[PBEsol, Reuss's bound at 300 K] tetragonal Th3Si2 (No. 127): Reuss bulk modulus at 300 K by PBEsol = 95 GPa